Simulation summary

Crystal; Symmetry; Case; Method; V/N [Å3/atom]
In3GaSb4; P4/mmm, No. 123; -; PBEsol; 26.5
CuBC4N4 (copper(I) tetracyanoborate); P-43m, No. 215; (110) plane strained biaxially by +2%; PET-OMat-S (machine-learned potential); 16.2